Calculated properties

Task: estimate the LAK on r2SCAN geometries result for a Ga atom (bonded to 4 O; 3.84 Å from the defect) at an O vacancy holding one H (charge -1; as H on metal; the missing O was bonded to 2 In and 1 Ga; nearest metals Ga at 1.8 Å, In at 2.2 Å, In at 2.5 Å, Ga at 3.2 Å and In at 3.5 Å) in InGaZnO4 (amorphous, low density, 5.24 g/cm³) (remark: such values missed their lab check; a learned potential made the glass; metals trap two of the electrons, and in HSE06 such forms are almost never as stable as charge +1; includes a lasting rearrangement of the glass).
Answer: C_Q (e²qQ/h) of ⁷¹Ga -27.0 MHz